## amorphous In-Ga-Zn oxide (In:Ga:Zn = 5:1:6), O atom (bonded to 2 In and 2 Zn at 1.91 to 2.32 Å), defect-free, quenched sample 4
DFT-r2SCAN results
remark: such values missed their lab check; a learned potential made the glass; the sign means little, as η is near 1
quadrupole coupling C_Q of ¹⁷O: 2.42 MHz
field-gradient asymmetry η: 0.94

## amorphous InGaZnO4 (cooled at 3 K/ps), O atom (bonded to 1 In and 2 Ga; 2.97 Å from the defect) at interstitial H (charge -1; as a hydroxyl; nearest metals Ga at 2.4 Å, Ga at 2.4 Å, Zn at 2.5 Å, In at 3.1 Å and In at 3.2 Å)
HSE06 on r²SCAN geometries results
remark: such values missed their lab check; a learned potential made the glass; metals trap two of the electrons, and in HSE06 such forms are almost never as stable as charge +1; includes a lasting rearrangement of the glass
quadrupole coupling C_Q of ¹⁷O: 6.28 MHz

## amorphous Ga-Zn mixed oxide with a molar Ga-to-Zn ratio of 1:5, O atom (bonded to 2 Ga and 2 Zn; 3.92 Å from the defect) at interstitial H (charge +1; as a hydroxyl; nearest metals Zn at 2.6 Å, Zn at 2.7 Å, Zn at 2.8 Å, Zn at 3.0 Å and Zn at 3.0 Å)
HSE06 on r²SCAN geometries results
remark: such values missed their lab check; a learned potential made the glass; includes a lasting rearrangement of the glass; the sign means little, as η is near 1
quadrupole coupling C_Q of ¹⁷O: 2.85 MHz

## amorphous In-Ga-Zn oxide (In:Ga:Zn = 1:3:2), O atom (bonded to 1 In, 1 Ga and 1 Zn; 2.53 Å from the defect) at interstitial H (charge -1; as H on metal; nearest metals Ga at 1.6 Å, Ga at 2.5 Å, Zn at 2.8 Å, Zn at 2.9 Å and Zn at 3.4 Å)
LAK on r²SCAN geometries results
remark: such values missed their lab check; a learned potential made the glass; usually not the lowest form at this charge; includes a lasting rearrangement of the glass
quadrupole coupling C_Q of ¹⁷O: 4.79 MHz

## amorphous In-Zn oxide (In:Zn = 2:1), O atom (bonded to 2 In and 2 Zn; to 3 In and 1 Zn without the defect; 3.01 Å from the defect) at an O vacancy holding one H (charge -1; as H on metal; the missing O was bonded to 3 In and 1 Zn; nearest metals In at 1.8 Å, In at 2.0 Å, Zn at 2.1 Å, In at 3.2 Å and In at 3.4 Å)
DFT-r2SCAN results
remark: such values missed their lab check; a learned potential made the glass; it may ionize in a larger cell; metals trap two of the electrons, and in HSE06 such forms are almost never as stable as charge +1; includes a lasting rearrangement of the glass
quadrupole coupling C_Q of ¹⁷O: 3.53 MHz
field-gradient asymmetry η: 0.69

## amorphous In-Zn oxide (In:Zn = 1:3), O atom (bonded to 1 In and 3 Zn; 3.79 Å from the defect) at an O vacancy (charge +2; the missing O was bonded to 2 In and 2 Zn; nearest metals In at 1.6 Å, Zn at 2.8 Å, In at 2.8 Å, Zn at 3.2 Å and Zn at 3.2 Å)
HSE06 on r²SCAN geometries results
remark: such values missed their lab check; a learned potential made the glass; includes a lasting rearrangement of the glass
quadrupole coupling C_Q of ¹⁷O: -1.79 MHz

## amorphous phase of In-Ga-Zn-O with 5:1:3 cation stoichiometry, O atom (bonded to 4 In; 3.08 Å from the defect) at interstitial H (charge -1; as a hydroxyl; nearest metals In at 2.5 Å, In at 2.6 Å, In at 2.6 Å, In at 2.7 Å and Zn at 3.4 Å)
HSE06 on r²SCAN geometries results
remark: such values missed their lab check; a learned potential made the glass; it may ionize in a larger cell; metals trap two of the electrons, and in HSE06 such forms are almost never as stable as charge +1; includes a lasting rearrangement of the glass
quadrupole coupling C_Q of ¹⁷O: 2.83 MHz

## amorphous phase of In-Ga-Zn-O with 1:1:2 cation stoichiometry, O atom (bonded to 1 In, 1 Ga and 1 Zn at 1.84 to 2.17 Å) (the lower in coupling of 2 such), quenched, defect-free, sample ID 1
DFT-r2SCAN results
remark: such values missed their lab check; a learned potential made the glass
quadrupole coupling C_Q of ¹⁷O: 4.71 MHz
field-gradient asymmetry η: 0.40